Formula; Case; Method; Remark; Result
substitutional nitrogen (N_O) near the interface in an amorphous HfO2-on-InGaZn4O7 stack, both layers amorphous; a-HfO2 side, 0.7 Å from interface 2, site with 3 Hf nearest neighbors; HISS; "one site in one model; a metastable level in HSE06; not converged with the cell's size; the same calculation in HSE06 missed its lab check"; transition level above valence band of amorphous InGaZn4O7 (+1/0) 2.63 eV
N on O's site near the interface of amorphous Al2O3 on amorphous InGaZn4O7; 1.0 Å into the amorphous InGaZn4O7 from interface 1, at a site bonded to 1 Al + 2 Ga + 1 Zn; HISS; "one site in one model; a metastable level in HSE06; the same calculation in HSE06 missed its lab check"; transition level above valence band of amorphous InGaZn4O7 (0/-1) 1.77 eV